Cs2LaCuBr6 [Fm-3m] was studied in r2SCAN meta-GGA, where its magnetic moment equals 0.00 Bohr magnetons per atom.
RbGaH4 [F-43m, no. 216] was studied in DFT (PBEsol), where its magnetic moment equals 0.00 Bohr magnetons per atom.
Within r2SCAN+rVV10, PbLaCuS3 [Cmcm, no. 63] is found to have a magnetic moment of 0.00 Bohr magnetons per atom.
Within r2SCAN meta-GGA, Li2YReO6 [R3, no. 146] is found to have a magnetic moment of 0.00 Bohr magnetons per atom.
Within r2SCAN+rVV10, Si(CN2)2 (silicon dicarbodiimide) [Pn-3m, no. 224] is found to have a magnetic moment of 0.00 Bohr magnetons per atom.
Within DFT (PBE), Pd2SnPo [P-6m2, no. 187] is found to have a magnetic moment of 0.00 Bohr magnetons per atom.
Within r2SCAN+D4, ZrCl4 (zirconium chloride) [C2/m, no. 12] is found to have a magnetic moment of 0.00 Bohr magnetons per atom.
Pb2HgO2I2 [C2/m, no. 12] was studied in r2SCAN+rVV10, where its magnetic moment equals 0.00 Bohr magnetons per atom.